DFT results

Formula; Space group; Theory; net magnetic moment μ [μ_B/atom]
LiMn2IO6; R3; DFT-LDA; 0.20
SrVF6 (strontium vanadium fluoride); R-3m; PBEsol+SOC; 0.12
Fe-Ni compound Fe2Ni; Fd-3m; DFT (PBEsol); 1.58
Fe3GaSn2; P6/mmm; DFT (r2SCAN); 0.00